First-principles data

| crystal | symmetry | case | theory | remark | result |
|---|---|---|---|---|---|
| amorphous HfO$_2$ with an OH coverage of 6.7 nm⁻² | - | etch step HF(g) → F (on 1 Hf) + H (on 1 O) (HF splitting its H-F bond, starting over Hf and O), lateral cell area of 1.19 nm² | r2SCAN+rVV10 | one patch of a glass that a learned potential made | r(F-H) at the TS, bond broken 1.03 Å; lower bound on the magnitude of the transition-state imaginary frequency 81 cm⁻¹ |
| Si(111):H (1 H per top Si) | - | etch step (*Si)SiBr3 + HCl(g) → *SiH + SiBr3Cl(g) (HCl breaking the last Si-Si back bond), periodic slab with a lateral area of 1.15 nm² | transition-state theory on HSE06-D3(BJ)//r2SCAN+rVV10 with a ωB97M-V cluster correction | r2SCAN+rVV10 missed its lab check on barriers | log10(r/s⁻¹) for barrier crossing per vacant site from the gas at 1 Torr and 25 °C -35.0; log10(r/s⁻¹) for barrier crossing per vacant site from the gas at 1 Torr and 250 °C -18.8; log10(r/s⁻¹) for barrier crossing per vacant site from the gas at 1 Torr and 600 °C -10.0; log base 10 of the per-second reaction rate constant of the adsorbed species at 25 °C -29.3; log base 10 of the per-second reaction rate constant of the adsorbed species at 250 °C -11.8 |
| lone Rh adatom on a single pseudomorphic Rh layer supported on Cu(111) | - | - | PBEsol | the added element's arrangement is assumed | d$_{min}$(adatom–Rh) at the lowest-energy adsorption site 2.41 Å; vertical adatom height in the most favourable adsorption site, referenced to the clean surface's outermost atom 2.06 Å; QTAIM (Bader) charge at the minimum-energy site 0.08 e; size of the adatom's Hirshfeld spin moment at its lowest-energy binding site 0.00 μ_B |
| H-loss channel forming SiH$_3$SiH⁻ in DEA to gaseous Si$_2$H$_5$ | - | - | CCSD(T)//ωB97X-D3(BJ) | not checked against measurements | thermochemical threshold E$_{th}$(0 K) 1.40 eV |
| La-substituted m-phase ZrO$_2$ (P21/c) with a La cation fraction of 12.5% and a compensating O-vacancy fraction of 3.12% | - | unstressed, disorder represented by a single Zr$_{28}$La$_4$O$_{62}$ quasirandom cell | r2SCAN | - | average low-frequency dielectric constant at constant strain 21.5; lowest principal static κ at fixed strain 18.5; intermediate principal low-frequency dielectric constant at constant strain, ionic plus electronic 22.1; largest principal static relative permittivity ε^S 24.0 |
| (Zn, O)-codoped zb-GaN (Zn on 4.17% of cation sites, O on 4.17% of anion sites) | - | unstressed, disorder represented by a single Ga$_{46}$Zn$_2$N$_{46}$O$_2$ quasirandom cell | PBEsol | not checked against measurements | a-axis length 4.502 Å |
| the aqueous cleavage of the Si-N bond of Si(NHSiH3)3-NH2 (a cluster model of silicon nitride) by F⁻ with NH4⁺ | - | 3 further explicit waters, etchant at 1 mol/L, its parts already together, an alternative to the lowest path found, associative path | ωB97M-V/SMD//B3LYP-D4 | this method missed its lab check; ωB97M-V's Si-N barriers are far below those from measured etch rates | maximum Gibbs energy rise from the reactants or any minimum to a later transition state at 25 °C 53.7 kJ mol⁻¹ |
| ordered PbZr$_{0.5}$Ti$_{0.5}$O$_3$ | R3m | substitutional niobium impurity at the titanium site (Nb$_{\mathrm{Ti}}$) | DD-RSH-CAM | this charge state isn't settled | nearest-neighbor Nb-O distance (charge state +1) 1.90 Å; niobium displacement from the lattice site in the +1 charge state 0.03 Å; nearest-neighbor Nb-O distance (charge state 0) 1.90 Å; niobium displacement from the lattice site in the 0 charge state 0.03 Å |
| gaseous SnHMe2 | - | name: hydridodimethyltin | ωB97M-V//ωB97X-D3(BJ) | - | Sn 5p weight in the hole orbital created by vertical ionization 65 %; Sn 5s weight in the hole orbital created by vertical ionization 13 %; C 2p weight in the hole orbital created by vertical ionization 10 %; H 1s weight in the hole orbital created by vertical ionization 8 %; RMS radius of the orbital vacated by vertical ionization 1.8 Å |
| ordered Sc$_{0.125}$Al$_{0.875}$N | Cm | substitutional tungsten impurity at the scandium site (W$_{\mathrm{Sc}}$), atomically ordered alloy, each species in equilibrium with its pure elemental phase | HSE06 | a hybrid suits this metal reservoir poorly; not checked against measurements | formation energy for E$_F$ in the middle of the band gap 4.90 eV; most stable charge state with the Fermi level at midgap 1 e; E$_f$(q = +3, E$_F$ = E$_{VBM}$) -2.31 eV; E$_f$(q = +2, E$_F$ = E$_{VBM}$) -0.35 eV; E$_f$(q = +1, E$_F$ = E$_{VBM}$) 2.21 eV; E$_f$(q = 0, E$_F$ = E$_{VBM}$) 6.37 eV |
| CpTiCl3* + AlI$_2$* → CpTiCl2* + AlClI$_2$* on the Al-terminated γ-TiAl(110) surface | - | - | rev-vdW-DF2 | this method puts whole depositions too far uphill | ΔE$_{rxn}$ (species adsorbed separately) -0.95 eV |
| interstitial C at the asymmetric 52.2° grain boundary (3 -4 0)/(2 -11 10) (Σ75) in CsCl-type NiAl | - | site ranked 77 of 108 from the most stable by a learned potential, 0.81 solute atoms per nm² | r2SCAN | not checked against measurements; may depend on the cell's size | segregation energy relative to the most stable site in bulk NiAl (negative if bound) -0.39 eV |